Computed values

When C on O's site next to Ca on Hf's site in monoclinic HfO2 [P21/c] (charge 0, spin 1, on the O site with 3 Hf at a mean 2.08 Å, about C1 symmetry, nucleus: Hf with 6 O at 2.02 to 2.28 Å and 1 C at 2.51 Å, 2.51 Å from the atom with the most spin) is calculated with PBEsol on HSE06 geometries (remark: the isotropic part lacks core polarization), the isotropic hyperfine coupling constant of ¹⁷⁷Hf is 44.8 MHz and the dipolar ¹⁷⁷Hf hyperfine coupling constant T (A∥ = a_iso + 2T) is 4.52 MHz.